Calculated properties

PBEsol predicts that Cd5S4Se(100) surface in I-4 (9.3 Å film) has a conduction band minimum below the vacuum level of 4.74 eV.

SevenNet-l3i5 (machine-learned potential) gives ScZrTaO6 in P4_2nm an incompressibility of 197 GPa.

LDA predicts that Hf2CoAu(010) surface in P2_1/m (8.3 Å film) has a calculated energy gap of 0.00 eV.

r2SCAN gives Ge at the Sb position (GeSb) (site 5 of 5) in Ga7As2Sb5 in Cm (1 in 15) an a of 7.334 Å, a unit-cell parameter b of 4.232 Å, a lattice constant c of 24.28 Å, an average nearest-neighbor distance at the 4-coordinate dopant site of 2.444 Å and a lattice volume change on a per-atom basis of -1.223 %.

PBEsol gives Hf3NbAl2C2 in P3m1 a calculated energy gap of 0.00 eV.

AM05 predicts that Hf3ZrIr4Ni4 in Cm (remark: doubtful: it includes the strain energy of another functional's geometry) has a HfIrNi–ZrIrNi mixing energy (Cmcm endmembers as reference) of 0.507 meV/atom.

PBEsol gives Zr substituting for Ta (next to 5 Al, 7 Cu, 3 Ta and 1 W) in Ta3WCu4Al4 in Cm (11.1% Zr) (remark: doubtful: the average over energy may be far from the value at the Fermi level itself, and can even change the other way) a DOS near E_F (about ±0.4 eV) of 0.473 states/eV per atom.

HSE06 predicts that CaMg2AsP in Cmmm has a cell volume per atom of 22.3 Å3/atom.